Calculations on HfS₂ (R3̄m) (temperature: 300) with Boltzmann equation in r2SCAN+D4 yield a BTE-calculated mean phonon thermal conductivity κ_ph at room temperature using the r²SCAN functional of 12.43 W/(m K).
Calculations on PbDyBiS₄ (Pnma) (temperature: 300) with Boltzmann equation in r2SCAN yield a BTE-calculated mean phonon thermal conductivity κ_ph at room temperature using the r²SCAN functional of 0.74 W/(m K), a minimum over directions of the lattice thermal conductivity κ_l at room temperature from r2SCAN Boltzmann transport of 0.52 W/(m K), a κ_ph anisotropy ratio (max/min, 300 K, r2SCAN-BTE) of 2.20, a mean fractional phonon linewidth ⟨Γ/ω⟩ at room temperature from r²SCAN of 6.0 % and a relative coherence contribution to the lattice thermal conductivity at room temperature (r2SCAN) of 31 %.
With Boltzmann equation in r2SCAN, we obtain for CsZnSb₂ (P2₁/c) (temperature: 300) a BTE-calculated mean phonon thermal conductivity κ_ph at room temperature using the r²SCAN functional of 0.40 W/(m K), a minimum over directions of the lattice thermal conductivity κ_l at room temperature from r2SCAN Boltzmann transport of 0.26 W/(m K) and a κ_ph anisotropy ratio (max/min, 300 K, r2SCAN-BTE) of 2.16.
With Boltzmann equation in r2SCAN+rVV10, we obtain for SrBe₂As₂ (P3̄m1) (temperature: 300, grain: 50) a BTE-calculated mean phonon thermal conductivity κ_ph at room temperature using the r²SCAN functional of 21.98 W/(m K), a minimum over directions of the lattice thermal conductivity κ_l at room temperature from r2SCAN Boltzmann transport of 15.05 W/(m K), a κ_ph anisotropy ratio (max/min, 300 K, r2SCAN-BTE) of 1.69, an average frequency-normalised phonon linewidth at room temperature (Boltzmann transport, r2SCAN) of 0.7 %, a Wigner coherence term as a fraction of the total lattice thermal conductivity at room temperature (r2SCAN, Boltzmann transport) of 0.0 % and a vdW-corrected r2SCAN lattice thermal conductivity κ_lat with 50 nm grains at room temperature of 10.60 W/(m K).
Calculations on K₅AuO₂I₂ (Pbam) (temperature: 300) with Boltzmann equation in r2SCAN yield a BTE-calculated mean phonon thermal conductivity κ_ph at room temperature using the r²SCAN functional of 0.90 W/(m K), a minimum over directions of the lattice thermal conductivity κ_l at room temperature from r2SCAN Boltzmann transport of 0.83 W/(m K), a κ_ph anisotropy ratio (max/min, 300 K, r2SCAN-BTE) of 1.17, a mean fractional phonon linewidth ⟨Γ/ω⟩ at room temperature from r²SCAN of 4.4 % and a relative coherence contribution to the lattice thermal conductivity at room temperature (r2SCAN) of 18 %.
Calculations on TbOBr (P4/nmm) (temperature: 300) with Boltzmann equation in r2SCAN+rVV10 yield a BTE-calculated mean phonon thermal conductivity κ_ph at room temperature using the r²SCAN functional of 7.12 W/(m K), a minimum over directions of the lattice thermal conductivity κ_l at room temperature from r2SCAN Boltzmann transport of 1.11 W/(m K), a r2SCAN+rVV10 anisotropy ratio (max/min) of the lattice thermal conductivity at room temperature of 9.1, a mean relative phonon linewidth at room temperature (dispersion-corrected r2SCAN) of 1.3 % and a Wigner coherence term as a fraction of the total lattice thermal conductivity at room temperature (r2SCAN, Boltzmann transport) of 1 %.
With Boltzmann equation in r2SCAN+D4, we obtain for HfSeS (R3m) (temperature: 300) a BTE-calculated mean phonon thermal conductivity κ_ph at room temperature using the r²SCAN functional of 10.40 W/(m K).
Calculations on Cu₆TaVSe₈ (P4̄m2) with Boltzmann equation in r2SCAN yield a BTE-calculated mean phonon thermal conductivity κ_ph at room temperature using the r²SCAN functional of 5.33 W/(m K).